[PET-OMat-S (machine-learned potential)] CeCo2Ga2 [I4/mmm]: lowest optical phonon at the zone centre (negative if imaginary) = 73.38 cm⁻¹
[GGA-PBE] rhombohedral bismuth scandate (BiScO3) [R3c]: lowest optical phonon at the zone centre (negative if imaginary) = 72.25 cm⁻¹
[PET-MAD-S 1.6 (machine-learned potential)] zirconium disulfide (ZrS2), 2D form, +1.5% uniaxial strain along a shortest lattice vector: lowest optical phonon at the zone centre (negative if imaginary) = 159.7 cm⁻¹
[MACE-MPA-0 (machine-learned potential)] trigonal Al3 Ir1 Ni1 Ru1 [P3m1]: lowest optical phonon at the zone centre (negative if imaginary) = 144.4 cm⁻¹
[MACE-MPA-0 (machine-learned potential)] trigonal barium disilicide [P-3m1], +4.5% shear strain between [11-20] and [0001]: lowest optical phonon at the zone centre (negative if imaginary) = 115.3 cm⁻¹
[PET-OMAD-S (machine-learned potential)] orthorhombic Hf2 Mo1 Si8 W1 [Cmm2]: lowest optical phonon at the zone centre (negative if imaginary) = 86.82 cm⁻¹
[GGA-PBEsol] stannite Cu2CdSnSe4 [I-42m], -1.6% biaxial strain in the (001) plane: lowest optical phonon at the zone centre (negative if imaginary) = 44.95 cm⁻¹
[PET-OMat-S (machine-learned potential)] rhombohedral Al2 C3 Zr5 [R-3m]: lowest optical phonon at the zone centre (negative if imaginary) = 56.78 cm⁻¹